Computed values

[rev-vdW-DF2//r2SCAN+rVV10] solid MgF2 [P42/mnm], etch reaction MgF2(s) + NH3(g) → MgF(NH2)(g) + HF(g) (remark: only r2SCAN+rVV10 has a lab check's verdict): overall reaction energy per removed atom = 5.11 eV
[r2SCAN+rVV10] amorphous AlF3, reaction Al* + 3 F* + 2 pyridine(g) → Al vacancy + AlF3(py)2(g) (py = pyridine) at a top Al atom (originally bonded to 5 F), simulation cell with a 1.39 nm² cross-section parallel to the surface (remark: not checked against measurements; one site of one small amorphous model): overall reaction energy per removed atom = 1.49 eV
[ωB97M-V//r2SCAN+rVV10] solid SrF2 [Fm-3m], etch reaction SrF2(s) + PMe3(g) → SrF2(PMe3)(g) (remark: only r2SCAN+rVV10 has a lab check's verdict): overall reaction energy per removed atom = 3.89 eV
[HSE06-D3(BJ)//r2SCAN+rVV10] CuCl(110), reaction Cu* + Cl* + Hhfac(g) → Cu vacancy + Cu(hfac)(g) + HCl(g) at a top Cu atom (originally bonded to 3 Cl), simulation cell with a 1.60 nm² cross-section parallel to the surface (remark: r2SCAN+rVV10 missed its lab check on which materials etch; the whole slab distorted, so it may not be the real surface): overall reaction energy per removed atom = 3.03 eV
[rev-vdW-DF2//r2SCAN+rVV10] BaF2(111), reaction Ba* + 2 F* + 2 SiI4(g) → Ba vacancy + BaI2(g) + 2 SiFI3(g) at a top Ba atom (originally bonded to 7 F), simulation cell with a 1.48 nm² cross-section parallel to the surface (remark: r2SCAN+rVV10 missed its lab check on which materials etch): overall reaction energy per removed atom = 4.08 eV
[HSE06-D3(BJ)//r2SCAN+rVV10] InF3(01-12), reaction In* + 3 F* + 2 PEt3(g) → In vacancy + InF3(PEt3)2(g) at a top In atom (originally bonded to 6 F), simulation cell with a 1.17 nm² cross-section parallel to the surface (remark: not checked against measurements): overall reaction energy per removed atom = 1.83 eV
[ωB97M-V//r2SCAN+rVV10] solid MnCl2 [R-3m], etch reaction MnCl2(s) + SMe2(g) → MnCl2(SMe2)(g) (remark: only r2SCAN+rVV10 has a lab check's verdict): overall reaction energy per removed atom = 1.53 eV
[r2SCAN+rVV10] fluorinated β-phase Ga2O3(010) with 11.6 F per square nanometre, reaction Ga* + 3 F* + en(g) → Ga vacancy + GaF3(en)(g) (en = ethylenediamine) at a top Ga atom (originally bonded to 3 F and 2 O), simulation cell with a 1.37 nm² cross-section parallel to the surface (remark: not checked against measurements; the surface is metastable, as it has a lower form): overall reaction energy per removed atom = 2.80 eV